DFT results

Within r2SCAN meta-GGA, YAg2Ga2 (I4/mmm, #139) (at 2.5 GPa) is found to have a volume of 19 Å³ per atom.
Within GGA-PBEsol, ZrIrCo (Imma, #74) (-1.5% biaxial strain in the (010) plane, other dimensions held) is found to have a density of states within about 0.2 eV of the Fermi level of 1.083 states/eV per atom, an energy relative to the unstrained cell of 12.31 meV/atom and a mean in-plane stress, positive in tension of -9.111 GPa.
Within PET-OMat-S (machine-learned potential), MnPt7 (R-3m) is found to have a formation energy of -0.2 eV per atom.
Within r2SCAN meta-GGA, AgInSb (R3m) is found to have a lattice constant a of 3.479 Å, a lattice constant c of 20.54 Å, a density of 7.973 g/cm³ and a mean distance to the nearest neighbour of 2.922 Å.
Within MS-B86bl, Ag2Li2TiS4 (C2, #5) (remark: doubtful: it includes the strain energy of another functional's geometry) is found to have an energy relative to the I-42m order of -29.65 meV/atom.
Within DFT-LDA, NbIrSi (F-43m, #216) (remark: without LO-TO splitting) is found to have a highest zone-center phonon frequency of 292 cm⁻¹.
In2PbCl2Br2 (C2/m, #12) (+1.2% biaxial strain in the (001) plane) was studied in HSE06 hybrid DFT, where its calculated smallest direct gap equals 2.360 eV.
Within rMS-RPBEl, ScBi (Pm-3m, #221) (remark: doubtful) is found to have a mean Fermi velocity of 3.174 10⁵ m/s.
Within HSE06 hybrid DFT, Y2ZnHfO6 (C2/m, #12) (remark: doubtful) is found to have a hole mass (harmonic mean over directions) of 0.833 m_e.
Within GW (G₀W₀@PBEsol), Sr2OTe (P4/nmm) (at 8 GPa) is found to have an onset of strong absorption (10 per μm) of 4.021 eV, a reflectance at 589 nm of 15.38 %, a refractive index at 589 nm of 2.290, an extinction coefficient at 589 nm of 0.000, a refractive index at 193 nm of 2.409 and an extinction coefficient at 193 nm of 1.279.
C2H8N6NiS2 (P21/c, #14) was studied in r2SCAN+rVV10, where its mean electron effective mass equals 2.70 electron masses.
Within MACE-MPA-0 (machine-learned potential), Ca2SO (Pmma) (remark: without LO-TO splitting) is found to have a highest zone-center phonon frequency of 356 cm⁻¹.
BaHfAs2O8 (C2/m) was studied in r2SCAN0, where its calculated smallest direct gap equals 7.278 eV.
Within HSE06 hybrid DFT, orthorhombic SrCuO2 is found to have a largest spin moment on one atom of 0.715 μB.
Rb2Au6SnGe (R3m) was studied in SevenNet-0 (machine-learned potential), where its volume equals 28 Å³ per atom.
Within r2SCAN meta-GGA, RuCu2Al4 (Cmmm, #65) is found to have a density of states within about 0.2 eV of the Fermi level of 0.266 states/eV per atom, a shear modulus (Hill average) of 86.06 GPa, a Young's modulus (Hill average) of 214.9 GPa, a Poisson's ratio (Hill average) of 0.249, a longitudinal speed of sound in a polycrystal of 6.791 km/s and a transverse speed of sound in a polycrystal of 3.928 km/s.
Within GGA-PBEsol, Na2MnSnO4 (P2/m, #10) (spins alternating (010) planes) is found to have a calculated band gap of 0.0 eV.
Mg4Zn3CdSe8 (C2, #5) was studied in r2SCAN meta-GGA, where its volume equals 25 Å³ per atom.
Hf2Pt6B (Fm-3m, #225) was studied in r2SCAN meta-GGA, where its formation energy equals -0.8 eV per atom.
Within PBEsol+DMFT, MnCo2In (Fm-3m, #225) is found to have a largest lasting moment of a d shell in the paramagnet of 3.588 μB and a largest instantaneous moment of a d shell of 3.741 μB.
Within GGA-PBEsol, BaGeV2O8 (P-3m1, #164) is found to have a formation energy of -2.5 eV per atom.
Within r2SCAN meta-GGA, Mg2Cu3Si-type Mn2Co3Ge is found to have a density of states within about 0.4 eV of the Fermi level of 0.575 states/eV per atom, a spin polarisation near the Fermi level of -45.22 %, a shear modulus (Hill average) of 60.30 GPa, a Young's modulus (Hill average) of 158.9 GPa, an elastic constant C11 of 257.9 GPa and an elastic constant C12 of 90.11 GPa.
Within HSE06 hybrid DFT, Ti3Mo5 (P4/mmm, #123) (+2.4% biaxial strain in the (110) plane) is found to have a calculated band gap of 0.0 eV.
InAl5P2As4 (P3m1) was studied in DD-PBE0, where its calculated band gap equals 1.3 eV.